{"formula": "Pb2SnSeTe2", "sg": "P3m1", "case": "(11-20) surface, 8.9 Å film", "xc": "SCAN", "IP [eV]": 4.75}
{"formula": "(100)-oriented Co₂SnZr₂ surface", "sg": "No. 65", "case": "film thickness 5.8 Å", "xc": "hybrid DFT (HSE06)", "DOS near EF (about ±0.2 eV) [states/eV per atom]": 0.685}
{"formula": "GeS₄Se₄Sn₃", "sg": "No. 6", "xc": "HSE06+D3", "calculated VBM–CBM gap [eV]": 1.22}
{"formula": "La2Si2O7", "sg": "C2/m", "xc": "DFT (PBEsol)", "lowest ω_opt(Γ) (< 0 if imaginary) [1/cm]": 49.49}
{"formula": "Al₂CoCu", "sg": "No. 67", "xc": "DFT (r2SCAN)", "V/N [A^3/atom]": 12.1}
{"formula": "(001)-oriented Al₁₂Re surface", "sg": "No. 204", "case": "film thickness 11.2 Å", "xc": "PET-OMAD-S (machine-learned potential)", "specific surface energy [J/m^2]": 1.22}
{"formula": "Mo₂N₄Ta₃W", "sg": "No. 99", "case": "neutral W antisite on the Mo site (14-fold site), periodic cell with 40 atoms", "xc": "DFT (r2SCAN)", "DOS near EF (about ±0.4 eV) [states/eV per atom]": 0.303}
{"formula": "Mg5Hf3", "sg": "P4/mmm", "xc": "DFT (PBEsol)", "lowest ω_opt(Γ) (< 0 if imaginary) [1/cm]": 61.93}
{"formula": "O₇WY₃", "sg": "No. 20", "case": "neutral missing W atom, 44-site supercell, all Δμ = 0 relative to the elemental phases", "xc": "hybrid DFT (HSE06)", "remark": "doubtful: it includes the strain energy of another functional's geometry", "formation energy E_f [eV]": 6.16}
{"formula": "hexagonal B₂Ti", "xc": "hybrid DFT (HSE06)", "DOS near EF (about ±0.4 eV) [states/eV per atom]": 0.114}
{"formula": "CrMn2Al", "sg": "P4/mmm", "case": "(110) surface, 4.0 Å film", "xc": "DFT (r2SCAN)", "remark": "doubtful", "E_vac − EF [eV]": 4.73}
{"formula": "Zr3Ti2NbN6", "sg": "P3m1", "xc": "DFT (LDA)", "remark": "doubtful: it includes the strain energy of another functional's geometry", "formation enthalpy [eV/atom]": -2.02}
{"formula": "ZnWO4", "sg": "P2/c", "case": "Bi substituting for W, 1 in 8", "xc": "r2SCAN+D3(BJ)-ATM", "remark": "doubtful: it includes the strain energy of another functional's geometry", "substitutional energy [eV]": 8.08}
{"formula": "LaScZn₂", "sg": "No. 123", "xc": "r2SCAN+SOC", "V/N [A^3/atom]": 22.1}
{"formula": "(010)-oriented Al₂As₂GaSb surface", "sg": "No. 44", "case": "film thickness 12.4 Å", "xc": "DFT (PBEsol)", "electron affinity (EA) [eV]": 4.18}
{"formula": "PScZr₂", "sg": "No. 63", "xc": "DFT (PBEsol)", "DOS near EF (about ±0.2 eV) [states/eV per atom]": 0.936, "modulus of rigidity (Hill average) [GPa]": 47.94, "Young's modulus E in the Hill approximation [GPa]": 125.2, "isotropic Poisson ratio (VRH)": 0.306, "vL (polycrystal) [km s⁻¹]": 5.564, "transverse acoustic velocity vT in polycrystalline form [km s⁻¹]": 2.940}
{"formula": "Cr4SnSe8", "sg": "R-3m", "case": "neutral Cr vacancy (site 1 of 2), 26-atom cell, from the pure elements", "xc": "DFT (r2SCAN)", "remark": "doubtful: it includes the strain energy of another functional's geometry", "formation energy E_f [eV]": 2.11}
{"formula": "CoHfNbSi₂", "sg": "No. 12", "xc": "PBEsol+DMFT", "largest long-lived d-shell local moment in the paramagnetic state [Bohr magnetons]": 0.182, "largest equal-time local magnetic moment of any d shell [Bohr magnetons]": 1.740, "ratio of the quasiparticle effective mass to the band mass": 1.215}
{"formula": "BaF₆Ni", "case": "thin (112̄0)-oriented layer, t ≈ 11 Å, outermost F atoms replaced with Cl", "xc": "HSE12", "remark": "doubtful: the run may have ended in a false, metastable or unconverged electronic or spin state", "calculated VBM–CBM gap [eV]": 0.00}
{"formula": "AlFe₄Hf", "sg": "No. 216", "case": "Zr substitutional on Hf, 1 out of 4", "xc": "HISS", "DOS near EF (about ±0.4 eV) [states/eV per atom]": 0.498, "spin polarisation in the vicinity of the Fermi level [%]": -36.89, "net spin magnetic moment per cell [Bohr magnetons]": 38.89, "highest spin magnetic moment among all atomic sites [Bohr magnetons]": 2.947}
{"formula": "(101)-oriented Au₄HfV surface", "sg": "No. 123", "case": "film thickness 6.4 Å", "xc": "DFT (PBEsol)", "DOS near EF (about ±0.2 eV) [states/eV per atom]": 0.665, "highest spin magnetic moment among all atomic sites [Bohr magnetons]": 0.000}
{"formula": "GePtTa", "sg": "No. 62", "xc": "hybrid DFT (HSE06)", "calculated VBM–CBM gap [eV]": 0.00}
{"formula": "(100)-oriented Au₂BaGa₂ surface", "sg": "No. 139", "case": "film thickness 9.1 Å", "xc": "r2SCAN+D3(BJ)-ATM+SOC", "E_vac − EF [eV]": 3.57}
{"formula": "La5Pd5Zn2", "sg": "C2/m", "case": "neutral Zn vacancy, 36-atom cell", "xc": "DFT (r2SCAN)", "DOS near EF (about ±0.4 eV) [states/eV per atom]": 0.653}
{"formula": "Ag₄GaSn₃Sr₂", "sg": "No. 21", "case": "La substitutional on Sr, 1 out of 6", "xc": "AM05", "remark": "doubtful: it includes the strain energy of another functional's geometry", "substitutional energy [eV]": -0.56}
{"formula": "AsGa₂In₂Sb₃", "sg": "No. 6", "case": "neutral Sb antisite on the Ga site (next to 4 Sb), 32-site supercell, all Δμ = 0 relative to the elemental phases", "xc": "DFT (r2SCAN)", "formation energy E_f [eV]": 1.94}
{"formula": "(110)-oriented AlSc₂Y surface", "sg": "No. 99", "case": "film thickness 7.0 Å", "xc": "DFT (LDA)", "E_vac − EF [eV]": 2.75}
{"formula": "Mg2HfTiO6", "sg": "R3", "xc": "N12", "V/N [A^3/atom]": 10.5}
{"formula": "In2CuAu3Sn3", "sg": "P3m1", "xc": "HLE17", "DOS near EF (about ±0.4 eV) [states/eV per atom]": 0.367}
{"formula": "Sc3PdGe3", "sg": "C2/m", "case": "(100) surface, 9.5 Å film", "xc": "DFT (PBEsol)", "specific surface energy [J/m^2]": 1.61}
{"formula": "(001)-oriented wolframite-type FeO₄V surface", "sg": "No. 13", "case": "film thickness 7.1 Å", "xc": "PBEsol+U", "remark": "not the ground state", "IP [eV]": 6.26}
{"formula": "hafnon (HfO₄Si)", "case": "Na substitutional on Hf, Na doping level: 16.7%", "xc": "TPSS", "remark": "doubtful: the moment doesn't fit the electron count, so bands are partly filled on this k-mesh", "net spin magnetic moment per cell [Bohr magnetons]": 2.807, "highest spin magnetic moment among all atomic sites [Bohr magnetons]": 0.404}